Within r²SCAN+rVV10 with HSE06 band edges, MoSi₂N₄ monolayer in contact with Cd(101̄0) (remark: this method failed a lab check: a barrier's change between two contacts, against spectra) is found to have an electron barrier of 0.336 eV and a hole barrier of 2.041 eV.

Within r²SCAN with HSE06 band edges, Er on In2AsP(001) (remark: this method failed a lab check: a barrier's change between two contacts on one III–V crystal; this method failed a lab check: a barrier's change between two nitrides or other such compounds on Si or Ge; 4f levels left out) is found to have an electron barrier of -0.51 eV and a hole barrier of 1.26 eV.

Fe(110) on AlF3(11−20) (rhombohedral trifluoride structure) was studied in r²SCAN+rVV10 with HSE06 band edges, where its electron barrier equals 3.39 eV.

GdSi2 on AlAs(001) was studied in r²SCAN with HSE06 band edges (remark: this method failed its lab check; 4f levels left out), where its electron barrier equals 1.06 eV and its hole barrier equals 0.93 eV.

an a-Si₂Y₂O₇/InGaAs₂ gate stack was studied in r²SCAN with hybrid band edges (remark: a learned potential made the glass; this method failed its lab check), where its electron barrier equals 3.57 eV and its hole barrier equals 3.207 eV.

a C2/m Ni₃Sn₄(100) contact to Pnna SnWO₄(100) was studied in r²SCAN+rVV10 with HSE06 band edges (remark: this method failed a lab check: a barrier's change between two metals on one substrate), where its electron barrier equals 0.17 eV and its hole barrier equals 1.60 eV.

Within r²SCAN with HSE06 band edges, ScNi₂Ga in contact with GaN(0001) (remark: this method failed its lab check) is found to have an electron barrier of 0.71 eV and a hole barrier of 2.44 eV.

Within r²SCAN+rVV10 with HSE06 band edges, Cmcm ZrSi2(001) on I-42m Cu2CdGeTe4(110) (remark: this method failed a lab check: a barrier's change between two metals on one substrate) is found to have an electron barrier of 0.24 eV and a hole barrier of 0.28 eV.

Within r²SCAN+rVV10 with HSE06 band edges, P6/mmm SrAg5(10-10) on C2/c SrGa4O7(100) (remark: this method failed a lab check: a barrier's change between two metals on one substrate) is found to have an electron barrier of 0.99 eV and a hole barrier of 3.38 eV.

Within r²SCAN+rVV10 with HSE06 band edges, WSSe monolayer (Se side down) in contact with NbSe₂ (remark: this method failed a lab check: a barrier's change between two contacts, against spectra) is found to have an electron barrier of 1.946 eV and a hole barrier of -0.016 eV.

an a-Y₀.₆B₀.₄O₁.₅/4H-SiC gate stack was studied in r²SCAN with hybrid band edges (remark: a learned potential made the glass; this method failed a lab check: barrier for electrons), where its electron barrier equals 1.278 eV.

Within r²SCAN with hybrid band edges, an a-Hf₀.₈La₀.₂O₁.₉/In₂AsP gate stack (remark: a learned potential made the glass; this method failed its lab check) is found to have an electron barrier of 3.024 eV and a hole barrier of 2.449 eV.

Within r²SCAN with HSE06 band edges, WGe₂ in contact with InP(110) (remark: this method failed a lab check: a barrier's change between two contacts on one III–V crystal; this method failed a lab check: a barrier's change between two nitrides or other such compounds on Si or Ge) is found to have an electron barrier of 0.22 eV and a hole barrier of 1.12 eV.

Within r²SCAN+rVV10 with HSE06 band edges, Cr(110) on NaCl(110) (rock salt structure) is found to have an electron barrier of 1.79 eV.

a P2₁/m NbSe₃(101̄) contact to P3̄m1 La₂O₃(0001) was studied in r²SCAN+rVV10 with HSE06 band edges (remark: this method failed a lab check: a barrier's change between two metals on one substrate), where its electron barrier equals 3.72 eV and its hole barrier equals 1.56 eV.

a P6̄m2 TaN(101̄0) contact to R3̄ Zn₂SiO₄(112̄0) was studied in r²SCAN+rVV10 with HSE06 band edges (remark: this method failed a lab check: a barrier's change between two metals on one substrate), where its electron barrier equals 1.46 eV and its hole barrier equals 3.39 eV.

Lu₃Si₅ in contact with Si(111), with segregated As was studied in r²SCAN with HSE06 band edges (remark: this method failed its lab check), where its electron barrier equals 0.15 eV and its hole barrier equals 0.97 eV.

P63/mmc WB2(10-12) on P21/c Ba2TiO4(001) was studied in r²SCAN+rVV10 with HSE06 band edges (remark: this method failed a lab check: a barrier's change between two metals on one substrate), where its electron barrier equals 2.74 eV and its hole barrier equals 3.03 eV.

Measurements on TiN on Si find a Schottky barrier for electrons of 0.488 eV (n-type) and a Schottky barrier for holes of 0.57 eV ((111) face, p-type, I-V). TiN in contact with Si(001) was studied in r²SCAN with HSE06 band edges (remark: this method failed its lab check), where its electron barrier equals 0.63 eV and its hole barrier equals 0.49 eV.

Within r²SCAN with HSE06 band edges, Co₂P in contact with InAlAs₂(110) (remark: this method failed its lab check) is found to have an electron barrier of 0.23 eV and a hole barrier of 1.13 eV.

Within r²SCAN+rVV10 with HSE06 band edges, a Cmcm TaB(010) contact to F4̄3m SiC(110) (remark: this method failed a lab check: a barrier's change between two metals on one substrate) is found to have an electron barrier of 0.66 eV and a hole barrier of 1.56 eV.

PdSe₂ monolayer in contact with VN(100) was studied in r²SCAN+rVV10 with HSE06 band edges (remark: this method failed a lab check: a barrier's change between two contacts, against spectra), where its electron barrier equals 0.511 eV and its hole barrier equals 1.734 eV.

Within r²SCAN+rVV10 with HSE06 band edges, Ir(001) on ZnWO4(010) (wolframite structure) is found to have an electron barrier of 0.86 eV.

Within r²SCAN with HSE06 band edges, Nb₂AlC in contact with BeTe(110) (remark: this method failed its lab check) is found to have an electron barrier of 1.85 eV and a hole barrier of 0.56 eV.

an a-Y₀.₆Al₀.₄O₁.₅/SiGe gate stack was studied in r²SCAN with hybrid band edges (remark: a learned potential made the glass; this method failed its lab check), where its electron barrier equals 2.081 eV and its hole barrier equals 3.243 eV.

Within r²SCAN+rVV10 with HSE06 band edges, Fm-3m HfN(100) on I-42d CuAlTe2(001) (remark: this method failed a lab check: a barrier's change between two metals on one substrate) is found to have an electron barrier of 1.83 eV and a hole barrier of 0.28 eV.

monolayer PdSe2 on Ti(10-11) was studied in r²SCAN+rVV10 with HSE06 band edges (remark: the sheet didn't stay whole; this method failed a lab check: a barrier's change between two contacts, against spectra), where its electron barrier equals 1.164 eV and its hole barrier equals 1.081 eV.

RhGe on GaP(001) was studied in r²SCAN with HSE06 band edges (remark: this method failed a lab check: a barrier's change between two contacts on one III–V crystal; this method failed a lab check: a barrier's change between two nitrides or other such compounds on Si or Ge), where its electron barrier equals 1.35 eV and its hole barrier equals 0.88 eV.

a Fm3̄m HfB₁₂(100) contact to P6₃mc ZnO(101̄0) was studied in r²SCAN+rVV10 with HSE06 band edges (remark: this method failed a lab check: a barrier's change between two metals on one substrate), where its electron barrier equals -0.17 eV and its hole barrier equals 2.69 eV.

the ZrO₂(110) (polar orthorhombic hafnia type)/Cd(0001) interface was studied in r²SCAN+rVV10 with HSE06 band edges, where its electron barrier equals 1.96 eV.

an I4/mmm In(101) contact to I4₁/amd TbPO₄(100) was studied in r²SCAN+rVV10 with HSE06 band edges (remark: this method failed a lab check: a barrier's change between two metals on one substrate; 4f levels left out), where its electron barrier equals 3.06 eV and its hole barrier equals 4.85 eV.

a Pm3̄m LaSn₃(100) contact to Ibam Ba₂ZnAs₂(010) was studied in r²SCAN+rVV10 with HSE06 band edges (remark: this method failed a lab check: a barrier's change between two metals on one substrate), where its electron barrier equals 0.47 eV and its hole barrier equals 0.65 eV.